DFT (r2SCAN) run on triclinic ordered Hf₀.₇₅Zr₀.₂₅O₂ [P1, No. 1] finished: calculated density = 9.003 g/cc, average nearest-neighbor distance = 2.077 Å, lattice constant a = 5.124 Å, b lattice parameter = 5.193 Å, cell length c = 5.304 Å, average distance between Hf and its 7 nearest neighbours = 2.147 Å
DFT (PBEsol) run on monoclinic BaH₄O₂BrCl [Cm, No. 8] finished: calculated density = 2.387 g/cc, average nearest-neighbor distance = 1.443 Å, lattice constant a = 10.04 Å, b lattice parameter = 9.442 Å, cell length c = 4.806 Å, ∠(a, c) of the conventional cell = 118.2 °
DFT (r2SCAN) run on cubic ordered Hf₀.₅Zr₀.₅Re₂ [F4̄3m, No. 216] finished: calculated density = 16.29 g/cc, average nearest-neighbor distance = 2.785 Å, lattice constant a = 7.451 Å, mean distance d_avg of the 6 nearest atoms from the Re site = 2.634 Å
r2SCAN+rVV10 run on triclinic Ti₃Se₃S₂Te [P1, No. 1] finished: calculated density = 4.735 g/cc, average nearest-neighbor distance = 2.491 Å, lattice constant a = 6.112 Å, b lattice parameter = 6.114 Å, cell length c = 7.094 Å, mean distance d_avg of the 6 nearest atoms from the Ti site = 2.543 Å
DFT (r2SCAN) run on tetragonal GaNiLa₂C [P4/mmm, No. 123] finished: calculated density = 6.505 g/cc, average nearest-neighbor distance = 2.463 Å, lattice constant a = 5.433 Å, cell length c = 3.618 Å, mean distance d_avg of the 22 nearest atoms from the Ga site = 3.758 Å
DFT (r2SCAN) run on Zr4VWN6 [C2/m] (remark: not the ground state) finished: calculated density = 8.343 g/cc, average nearest-neighbor distance = 2.215 Å, lattice constant a = 5.510 Å, b lattice parameter = 9.507 Å, cell length c = 5.514 Å, ∠(a, c) of the conventional cell = 109.6 °
DFT (r2SCAN) run on monoclinic Ir₁₀MoTa [C2/m, No. 12] finished: calculated density = 20.97 g/cc, average nearest-neighbor distance = 2.698 Å, lattice constant a = 7.747 Å, b lattice parameter = 7.767 Å, cell length c = 6.105 Å, ∠(a, c) of the conventional cell = 108.5 °
DFT (r2SCAN) run on monoclinic In₂O₃ (indium oxide) [C2/m, No. 12] finished: calculated density = 6.986 g/cc, average nearest-neighbor distance = 2.087 Å, b lattice parameter = 3.305 Å, cell length c = 6.865 Å, ∠(a, c) of the conventional cell = 106.3 °, average first-shell bond length around the In site = 2.160 Å; vs expt.: In2O3 (cubic, Ia-3): density 7.12 g/cm³
DFT (r2SCAN) run on hexagonal CuNiSr₂As₂ [P6̄m2, No. 187] finished: calculated density = 5.647 g/cc, average nearest-neighbor distance = 2.673 Å, lattice constant a = 4.138 Å, cell length c = 8.869 Å, mean distance d_avg of the 3 nearest atoms from the As site = 2.389 Å
hybrid DFT (HSE06) run on triclinic Co₄SbAs₃S₄ [P1, No. 1] finished: calculated density = 6.646 g/cc, average nearest-neighbor distance = 2.284 Å, lattice constant a = 5.616 Å, b lattice parameter = 5.621 Å, cell length c = 5.624 Å, average distance between As and its 4 nearest neighbours = 2.356 Å
hybrid DFT (HSE06) run on orthorhombic LuAcTe₃ [Cmcm, No. 63] finished: calculated density = 7.581 g/cc, average nearest-neighbor distance = 3.059 Å, lattice constant a = 4.430 Å, b lattice parameter = 14.22 Å, cell length c = 10.91 Å, mean distance d_avg of the 2 nearest atoms from the Te site = 3.020 Å
DFT (r2SCAN) run on cubic FeZrBa₂O₆ [Fm3̄m, No. 225] finished: calculated density = 6.399 g/cc, average nearest-neighbor distance = 2.162 Å, lattice constant a = 8.130 Å, mean distance d_avg of the 6 nearest atoms from the Zr site = 2.097 Å
DFT (r2SCAN) run on monoclinic BAl₆Sb₃As₄ [C2/m, No. 12] finished: calculated density = 5.042 g/cc, average nearest-neighbor distance = 2.590 Å, lattice constant a = 12.66 Å, b lattice parameter = 3.688 Å, cell length c = 11.84 Å, ∠(a, c) of the conventional cell = 93.91 °
hybrid DFT (HSE06) run on monoclinic ordered Al₀.₅In₁.₅GeS [C2, No. 5] finished: calculated density = 4.584 g/cc, average nearest-neighbor distance = 2.471 Å, lattice constant a = 13.35 Å, b lattice parameter = 5.976 Å, cell length c = 5.827 Å, ∠(a, c) of the conventional cell = 115.1 °
DFT (r2SCAN) run on monoclinic ordered In₂.₅Ga₀.₅AsBi₂ [C2, No. 5] finished: calculated density = 6.681 g/cc, average nearest-neighbor distance = 2.692 Å, lattice constant a = 14.49 Å, b lattice parameter = 6.460 Å, cell length c = 9.117 Å, ∠(a, c) of the conventional cell = 108.3 °
DFT (r2SCAN) run on orthorhombic CuNiLa₂ [Amm2, No. 38] finished: calculated density = 6.894 g/cc, average nearest-neighbor distance = 2.791 Å, lattice constant a = 4.480 Å, b lattice parameter = 3.861 Å, cell length c = 11.14 Å, mean distance d_avg of the 9 nearest atoms from the Ni site = 2.977 Å
DFT (r2SCAN) run on orthorhombic LaTe₂ (lanthanum ditelluride) [Pmmn, No. 59] finished: calculated density = 6.746 g/cc, average nearest-neighbor distance = 3.303 Å, lattice constant a = 4.563 Å, b lattice parameter = 4.584 Å, cell length c = 9.277 Å, average first-shell bond length around the Te site = 3.314 Å; vs expt.: LaTe2 (Fe2As structure, P4/nmm): density 6.82 g/cm³
DFT (PBEsol) run on Ca3Zn [Pm-3m] finished: calculated density = 2.483 g/cc, average nearest-neighbor distance = 3.528 Å, lattice constant a = 4.989 Å, mean distance d_avg of the 12 nearest atoms from the Zn site = 3.528 Å; vs expt.: Ca3Zn (Re3B type, Cmcm): density 2.2 g/cm³ (X-ray density, X-ray diffraction)
DFT (PBEsol) run on tetragonal NbV₃ [P4/mmm, No. 123] finished: calculated density = 7.208 g/cc, average nearest-neighbor distance = 2.639 Å, lattice constant a = 4.300 Å, cell length c = 3.061 Å, mean distance d_avg of the 8 nearest atoms from the Nb site = 2.639 Å
DFT (PBEsol) run on LaEr2Tl [P4/mmm] finished: calculated density = 9.298 g/cc, average nearest-neighbor distance = 3.338 Å, lattice constant a = 3.618 Å, cell length c = 9.248 Å, mean distance d_avg of the 12 nearest atoms from the Tl site = 3.369 Å
DFT (r2SCAN) run on SrCaOTe [P63mc] finished: calculated density = 3.997 g/cc, average nearest-neighbor distance = 2.467 Å, lattice constant a = 4.334 Å, cell length c = 13.86 Å, average first-shell bond length around the Ca site = 2.120 Å
DFT (r2SCAN) run on orthorhombic Cd₃S₂Te [Cmc2₁, No. 36] finished: calculated density = 5.170 g/cc, average nearest-neighbor distance = 2.600 Å, lattice constant a = 12.96 Å, b lattice parameter = 7.453 Å, cell length c = 7.034 Å, average distance between Te and its 4 nearest neighbours = 2.828 Å
DFT (r2SCAN) run on tetragonal ZrY₂Mg₃ [P4/mmm, No. 123] finished: calculated density = 3.694 g/cc, average nearest-neighbor distance = 3.182 Å, lattice constant a = 3.659 Å, cell length c = 11.48 Å, mean distance d_avg of the 8 nearest atoms from the Zr site = 3.086 Å
DFT (PBEsol) run on rhombohedral PbCoF₆ [R3̄, No. 148] finished: calculated density = 5.169 g/cc, average nearest-neighbor distance = 1.934 Å, lattice constant a = 5.425 Å, cell length c = 14.38 Å, mean distance d_avg of the 6 nearest atoms from the Co site = 1.887 Å